Calculated properties

H interstitial in amorphous InGaZnO4, realization no. 2 of the 168-atom cell by HSE06 (relaxed in HSE06) (remark: a learned potential made the glass; the activation energy is too high, to judge by measurements) -> percolation threshold energy for long-range hopping above the most stable site, charge state +1 1.16 eV